| crystal | space group | method | spectral width of the indefinite-permittivity range [eV] | ⟨ε2^inter⟩ (800–2500 nm) |
|---|---|---|---|---|
| intermetallic SrHg2Sn2 | C2/m, monoclinic | r2SCAN meta-GGA | 0.00 | 32 |